Computed values

amorphous HfO₂/amorphous InGa₃Zn₂O₈ heterostructure, Ga atom (bonded to 3 O at 1.81 to 1.91 Å and 1 Ga at 2.44 Å; 2.2 Å from the defect's centre; 6.6 Å into the amorphous InGa3Zn2O8 from the other interface) at an O vacancy with added 2 H (charge +2; 5.9 Å into the amorphous InGa3Zn2O8 from the interface) in a stack | HSE06 (remark: one small model of the interface; includes a wider rearrangement of the stack; atoms move off their sites; the passivant doesn't stay bonded at the defect) | Ga IAO charge (ground state): 0.71 e
Si₃N₄/Al₀.₂₅Ga₀.₇₅N stack with interfaces on the polar Al₀.₂₅Ga₀.₇₅N faces, Ga atom (bonded to 1 H at 1.90 Å and 4 N at 1.93 to 2.02 Å; bonded to the added H; 3.3 Å into the Al0.25Ga0.75N from the interface at the metal face (0001) of Al0.25Ga0.75N) at interstitial H (charge -1; 2.6 Å into the Al0.25Ga0.75N from the interface at the metal face (0001) of Al0.25Ga0.75N) in a stack | HSE06 (remark: one small model of the interface) | Ga IAO charge (ground state): 0.84 e
SiO2 on the polar faces of GaN, Ga atom (bonded to 3 N at 1.96 to 2.00 Å; 0.0 Å from the defect's centre; 0.7 Å into the GaN from the interface at the Ga face (0001) of GaN) at a Ga dangling bond (backed by three N) (charge 0; spin moment 1 μB; 0.7 Å into the GaN from the interface at the Ga face (0001) of GaN) in a stack | HSE06 (remark: one small model of the interface) | Ga IAO charge (ground state): 0.62 e
Al₂O₃/In₀.₅Ga₀.₅As(110), Ga atom (bonded to 1 F at 2.02 Å and 3 As at 2.43 to 2.50 Å; bonded to the added F; 1.4 Å into the In0.5Ga0.5As from the interface) at a Ga dangling bond (backed by three As) with added F (charge 0; 0.6 Å into the In0.5Ga0.5As from the interface) in a stack | HSE06 (remark: one small model of the interface; the alloy is an ordered stand-in) | Ga IAO charge (ground state): 0.35 e
pseudomorphic Al0.25Ga0.75N on GaN(0001), Ga atom (bonded to 3 N at 1.95 to 2.00 Å; 1.9 Å from the defect's centre; 6.1 Å into the GaN from the interface at the Ga face (0001) of GaN) at an N vacancy (charge 0; spin moment 1 μB; 6.2 Å into the GaN from the interface at the N face (000-1) of GaN) in a stack | HSE06 (remark: one small model of the interface; the alloy is an ordered stand-in) | Ga IAO charge (ground state): 0.62 e